DFT results

[r²SCAN] Na2ZnV2O7 (P-421m), (101) surface, ending in O (out of 3 O) over Na, 2 O (out of 3 O) and V, from the bulk band edges: electron affinity = 4.20 eV
[r2SCAN+rVV10] Sr3AsN (Pnma), (121) surface, ending in 4 Sr over Sr (remark: The ionisation energy lies outside the usual range, so it may be wrong): empty surface states below conduction bottom = 0.76 eV, tensile surface stress averaged over directions = 0.8 N/m